First-principles data

C5H5N3O [No. 2] was studied in MS1, where its average electron effective mass equals 2.25 m_0.
Within TASK, NaAs3O4I2 [No. 38] (at p = 8 GPa) is found to have an average electron effective mass of 0.38 m_0.
Within r2SCAN+D3(BJ)-ATM, C9H5F3MoO3 [No. 1] (at p = 4 GPa) (remark: doubtful) is found to have an average electron effective mass of 7.30 m_0.
Within PBEsol, TiSn3S7Se [No. 160] (-1% uniaxial strain parallel to [0001]) (remark: doubtful: the gap is so narrow that the bands may be inverted) is found to have an average electron effective mass of 0.65 m_0.
Within rVV10, C2H12Ga2N2 [No. 14] (at p = 8 GPa) is found to have an average electron effective mass of 1.22 m_0.
Within TASK, C8H32B6CrO2 [No. 14] (at p = 3 GPa) (remark: not the ground state; doubtful: the run may have ended in a false, metastable or unconverged electronic or spin state) is found to have an average electron effective mass of 6.87 m_0.
Within PBEsol, RbTe [P-62m] is found to have an average electron effective mass of 0.22 m_0.
β-Ge3N4 [P63/m] (+3.6% shear strain between [1-100] and [11-20]) was studied in AM05, where its average electron effective mass equals 0.27 m_0.